Computed values

| crystal | space group | case | theory | remark | surface energy σ [J/m2] |
|---|---|---|---|---|---|
| CuAl11 intermetallic | C2/m | (100) slab, slab thickness = 21.7 Å | PBEsol | - | 0.88 |
| Ti5MnRh4 intermetallic | P4/mmm | (110) slab, slab thickness = 8.4 Å | r2SCAN | - | 2.22 |
| Pb2SeTe | I4_1/amd | (001) slab, slab thickness = 9.4 Å | PET-MAD-S 1.6 (machine-learned potential) | - | 0.28 |
| zirconium tantalum carbide Zr3Ta2C5 | C2/m | (100) slab, slab thickness = 18.7 Å | AM05 | doubtful: it includes the strain energy of another functional's geometry | 4.36 |
| SrPt2GaAl intermetallic | I-4m2 | (100) slab, slab thickness = 6.3 Å | r2SCAN+SOC | doubtful: it includes the strain energy of another functional's geometry | 1.12 |
| Co2Al3 | I4/mmm | (001) surface, 14.1 Å film | r2SCAN | - | 1.44 |
| Zr2PdGa intermetallic | P4/mmm | (110) slab, slab thickness = 4.3 Å | WC | doubtful: it includes the strain energy of another functional's geometry | 1.69 |
| orthorhombic calcium ferrate(IV) | - | (100) slab, slab thickness = 10.5 Å | HSE06 | doubtful: it includes the strain energy of another functional's geometry | 0.74 |